PBEsol ΔSCF on r²SCAN+rVV10 geometries predicts that a surface Cu atom (bonded to 9 Cu, and to Cl of the adsorbate; 0.1 Å above the adsorbate-free surface's top heavy atom; one of 3 alike) beside intact adsorbed Al2Cl6 on adsorbate-free Cu(111) (coverage 1.14 per nm²) (remark: its lab check passed, but had no case like this; partly dissociated, with a bond stretched by over 18%; at best metastable, as a reacted form is lower) has a Cu 2p3/2 BE (vs. EF, one-point calibration to experiment) of 932.58 eV and a copper 2p3/2 core-electron binding energy shift (ΔCEBE) from the same level in the substrate of -0.23 eV.